Simulation summary

crystal & symmetry & functional & result \\
\hline
Ta3Mo2B6 & Cmmm & DFT (r2SCAN) & minimum B–B interatomic distance 1.80 Å; minimum molybdenum–boron bond distance d_min 2.33 Å; minimum tantalum–boron bond distance d_min 2.37 Å \\
Ca3Sn5 & Cmcm & DFT (r2SCAN) & minimum Sn–Sn interatomic distance 3.02 Å; minimum calcium–tin bond distance d_min 3.17 Å \\